HfZrNb2O8 (C222)
functional: r2SCAN
volume: 13.6 Å3/atom

MnHfSr2O6 (#123), -3% uniaxial strain along [001]
functional: PBEsol
remark: not the ground state
magnetic moment per atom: 0.30 μ_B/atom

GeSi2N4 (#9), -3% uniaxial strain along [001]
functional: PBE+D3(BJ)
effective mass of electrons: 0.51 m_0

NiSe (Fm-3m)
functional: PBEsol
electronic density of states near the Fermi level (within about 0.4 eV): 0.738 states/eV per atom
VRH shear modulus G: 38.62 GPa
Young's modulus (Voigt–Reuss–Hill average): 105.6 GPa
Poisson's ratio (Voigt–Reuss–Hill average): 0.367
isotropic aggregate V_P: 4.872 km/s
transverse wave speed c_T in a polycrystalline solid: 2.232 km/s

TiZrSn2O6 (#25)
functional: r2SCAN
remark: doubtful
orientationally averaged effective hole mass (harmonic average): 0.490 m_0

nickel(II) selenite (#62)
functional: PBE+U
volume: 11.4 Å3/atom

zinc(II) chloride (#166)
functional: LDA
effective mass of electrons: 0.34 m_0

CaSrGe2O6 (P4/mmm)
functional: PBE
lowest zone-center optical phonon frequency (negative if imaginary): 87.01 cm-1

Mg5ZnSe6 (Cmmm)
functional: PBEsol
remark: doubtful
effective mass of electrons: 0.18 m_0

MoSTe (#186)
functional: PBE+D3(BJ)
c33: 80.16 GPa
c44: 27.55 GPa

vanadium(IV) oxide (#14)
functional: r2SCAN+D3(BJ)-ATM
electronic density of states near the Fermi level (within about 0.4 eV): 0.315 states/eV per atom
spin polarization around the Fermi energy: 99.98 %
largest atomic spin magnetic moment: 0.855 Bohr magnetons

SrGaSn (P63/mmc)
functional: PBEsol
remark: without LO-TO splitting
highest optical phonon frequency at Γ: 197 cm-1

AuSbSSe (R3m)
functional: PBE+D3(BJ)
unit-cell parameter a: 3.782 Å
lattice parameter c: 21.13 Å
crystallographic density D_x: 8.179 g/cm3
mean nearest-neighbor separation: 2.681 Å

ZnSnO2 (#99), at 4 GPa
functional: PBE+D3(BJ)
unit-cell parameter a: 3.860 Å
lattice parameter c: 15.40 Å
crystallographic density D_x: 6.255 g/cm3
mean nearest-neighbor separation: 2.092 Å
shortest bond length from Zn to its first coordination sphere: 1.991 Å
longest Zn–neighbour distance in the first coordination sphere: 2.021 Å

calcium difluoride (#62)
functional: PBE+D3(BJ)
theoretical band-gap energy: 7.45 eV
observed: CaF2 (Fm-3m): band gap 12.6 eV

Cu2NiPbS4 (I-4), -0.8% uniaxial strain along [001]
functional: LDA
electronic density of states near the Fermi level (within about 0.2 eV): 0.652 states/eV per atom